First-principles data

Crystal  System  Functional  Remark  Result
near-interface oxygen vacancy in a-Al2O3/a-SiO2  6.1 Å into the amorphous SiO2 from interface 1, total charge +1, reaction: among the atoms of Si-H-Si, a step that breaks Si-H and forms O-H  DFT-r2SCAN  one path at one site in one model; a more direct path may be much lower; may include a change elsewhere in the stack; more than one step, with one saddle converged; only H's modes are counted; not checked against measurements  ZPE(TS) − ZPE(initial state), H isotope -0.094 eV; ΔE_ZPE‡ (forward, D) -0.066 eV; zero-point vibrational energy correction to the reverse activation barrier, ordinary hydrogen (¹H) -0.163 eV; ZPE(transition state) − ZPE(final state) for deuterium -0.115 eV; ZPE correction to the reaction energy (H) 0.069 eV; ZPE correction to the reaction energy (D) 0.048 eV
normal Si-Si linkage near the interface of Si-lattice-matched strained Si0.5Ge0.5(001) with SiO2  1.6 Å into the Si0.5Ge0.5 from interface 1, total charge 0, reaction: Si-Si + NH3 → Si-NH2 + H-Si  DFT-r2SCAN  one path at one site in one model; an end point may not be fully relaxed; the start differs between HSE06 and r2SCAN; only H's modes are counted; not checked against measurements  ZPE(TS) − ZPE(initial state), H isotope -0.166 eV; ΔE_ZPE‡ (forward, D) -0.117 eV; zero-point vibrational energy correction to the reverse activation barrier, ordinary hydrogen (¹H) -0.060 eV; ZPE(transition state) − ZPE(final state) for deuterium -0.042 eV; ZPE correction to the reaction energy (H) -0.106 eV; ZPE correction to the reaction energy (D) -0.075 eV
O vacancy near the interface of SiO2 on the polar faces of GaN  1.1 Å into the amorphous SiO2 from interface 2, the N face, (000-1), of GaN against SiO2, total charge 0, reaction: Si-Si + HF → Si-F + H-Si  DFT-r2SCAN  one path at one site in one model; more than one step, with one saddle converged; only H's modes are counted; not checked against measurements  ZPE(TS) − ZPE(initial state), H isotope -0.138 eV; ΔE_ZPE‡ (forward, D) -0.098 eV; zero-point vibrational energy correction to the reverse activation barrier, ordinary hydrogen (¹H) -0.115 eV; ZPE(transition state) − ZPE(final state) for deuterium -0.081 eV; ZPE correction to the reaction energy (H) -0.024 eV; ZPE correction to the reaction energy (D) -0.017 eV
Si dangling bond (backed by one Ge, one O and one Si) near the interface of HfO2/SiO2 on Si0.75Ge0.25(001) strained to Si  0.6 Å into the Si0.75Ge0.25 from interface 1, the upper (001) face of Si0.75Ge0.25 against SiO2, total charge -1, reaction: Si-H → bare Si + H in a nearby bond  DFT-r2SCAN  one path at one site in one model; the bonds that change differ from those named; only H's modes are counted; the same calculation in HSE06 missed its lab check  ZPE(TS) − ZPE(initial state), H isotope -0.130 eV; ΔE_ZPE‡ (forward, D) -0.092 eV; zero-point vibrational energy correction to the reverse activation barrier, ordinary hydrogen (¹H) -0.112 eV; ZPE(transition state) − ZPE(final state) for deuterium -0.080 eV; ZPE correction to the reaction energy (H) -0.018 eV; ZPE correction to the reaction energy (D) -0.013 eV
oxygen vacancy near the interface of nitridation-treated SiO2 on the polar surfaces of 4H-SiC  0.4 Å into the amorphous SiO2 from interface 1, the Si face, (0001), of 4H-SiC against nitrided SiO2, total charge +1, reaction: Si-H-Si → Si-Si + H on a nearby anion  DFT-r2SCAN  one path at one site in one model; only H's modes are counted; not checked against measurements  ZPE(TS) − ZPE(initial state), H isotope -0.078 eV; ΔE_ZPE‡ (forward, D) -0.056 eV; zero-point vibrational energy correction to the reverse activation barrier, ordinary hydrogen (¹H) -0.183 eV; ZPE(transition state) − ZPE(final state) for deuterium -0.129 eV; ZPE correction to the reaction energy (H) 0.104 eV; ZPE correction to the reaction energy (D) 0.074 eV
regular O atom near the interface of SiO2 on Si0.75Ge0.25(001) strained to Si  0.5 Å into the amorphous SiO2 from interface 2, total charge +1, reaction: H in a bond of the channel → H on the interface's O  DFT-r2SCAN  one path at one site in one model; an end point may not be fully relaxed; the reactants have a lower arrangement; only H's modes are counted; not checked against measurements  ZPE(TS) − ZPE(initial state), H isotope -0.106 eV; ΔE_ZPE‡ (forward, D) -0.075 eV; zero-point vibrational energy correction to the reverse activation barrier, ordinary hydrogen (¹H) -0.199 eV; ZPE(transition state) − ZPE(final state) for deuterium -0.141 eV; ZPE correction to the reaction energy (H) 0.093 eV; ZPE correction to the reaction energy (D) 0.066 eV
a Si dangling bond (backed by two Si and one O) near the interface of HfSiO4 on Si(001)  0.6 Å into the Si from interface 2, the lower (001) face of Si against HfSiO4, total charge 0, reaction: Si-H → H in one of that atom's back bonds  DFT-r2SCAN  one path at one site in one model; only H's modes are counted, with one too many at the saddle; the same calculation in HSE06 missed its lab check  ZPE(TS) − ZPE(initial state), H isotope -0.049 eV; ΔE_ZPE‡ (forward, D) -0.035 eV; zero-point vibrational energy correction to the reverse activation barrier, ordinary hydrogen (¹H) -0.028 eV; ZPE(transition state) − ZPE(final state) for deuterium -0.020 eV; ZPE correction to the reaction energy (H) -0.021 eV; ZPE correction to the reaction energy (D) -0.015 eV
near-interface oxygen vacancy in a-ZrO2/a-Al2O3  0.6 Å into the amorphous ZrO2 from interface 1, total charge 0, reaction: the O vacancy + H2 → 2 H on its cations  DFT-r2SCAN  one path at one site in one model; the H2 is bound to the site; an end point may not be fully relaxed; the start is hardly a minimum; more than one step, with one saddle converged; only H's modes are counted, with one too many at the saddle; not checked against measurements  ZPE(TS) − ZPE(initial state), H isotope -0.023 eV; ΔE_ZPE‡ (forward, D) -0.016 eV; zero-point vibrational energy correction to the reverse activation barrier, ordinary hydrogen (¹H) -0.028 eV; ZPE(transition state) − ZPE(final state) for deuterium -0.020 eV; ZPE correction to the reaction energy (H) 0.005 eV; ZPE correction to the reaction energy (D) 0.004 eV
reaction AlH(iPr-amd)* → Al(iPr-amd)* + H* on Co(0001)  iPr-amd: N,N'-diisopropylacetamidinate  rev-vdW-DF2  -  E_ZPE(TS) − E_ZPE(IS) -0.07 eV
O-vacancy defect near the interface between SiO2 and Si(001)  0.1 Å into the Si from interface 1, total charge 0, reaction: Si-Si + HF → Si-F + H-Si  DFT-r2SCAN  one path at one site in one model; only H's modes are counted; not checked against measurements  ZPE(TS) − ZPE(initial state), H isotope -0.149 eV; ΔE_ZPE‡ (forward, D) -0.105 eV; zero-point vibrational energy correction to the reverse activation barrier, ordinary hydrogen (¹H) -0.098 eV; ZPE(transition state) − ZPE(final state) for deuterium -0.069 eV; ZPE correction to the reaction energy (H) -0.051 eV; ZPE correction to the reaction energy (D) -0.036 eV
Ta(CH3)(NH)Cl2* + CH3* formation from Ta(CH3)2(NH)Cl2* on the (10-11) plane of ε-TaN with a terminating N layer  -  rev-vdW-DF2  -  E_ZPE(TS) − E_ZPE(IS) -0.05 eV
O-vacancy defect near the interface between Al2O3 and Al0.25Ga0.75N(0001)  4.8 Å into the amorphous Al2O3 from interface 1, the Ga face, (0001), of Al0.25Ga0.75N against Al2O3, total charge 0, reaction: the O vacancy + H2 → 2 H on its cations  DFT-r2SCAN  one path at one site in one model; the products have a lower arrangement; only H's modes are counted; not checked against measurements  ZPE(TS) − ZPE(initial state), H isotope -0.125 eV; ΔE_ZPE‡ (forward, D) -0.088 eV; zero-point vibrational energy correction to the reverse activation barrier, ordinary hydrogen (¹H) -0.073 eV; ZPE(transition state) − ZPE(final state) for deuterium -0.051 eV; ZPE correction to the reaction energy (H) -0.052 eV; ZPE correction to the reaction energy (D) -0.037 eV
V_O near the interface of m-HfO2 (001) over amorphous SiO2  2.2 Å into the amorphous SiO2 from interface 1, total charge 0, reaction: among the atoms of Si-Si + HCl, a step that breaks Si-Si and Cl-H and forms Hf-Cl, Hf-O, Si-Cl, Si-O and Si-H  DFT-r2SCAN  one path at one site in one model; a more direct path may be much lower; HSE06 and r2SCAN have different tops; r2SCAN's zero-point terms may not suit the hybrids; only H's modes are counted; not checked against measurements  ZPE(TS) − ZPE(initial state), H isotope -0.085 eV; ΔE_ZPE‡ (forward, D) -0.060 eV; zero-point vibrational energy correction to the reverse activation barrier, ordinary hydrogen (¹H) -0.125 eV; ZPE(transition state) − ZPE(final state) for deuterium -0.088 eV; ZPE correction to the reaction energy (H) 0.040 eV; ZPE correction to the reaction energy (D) 0.029 eV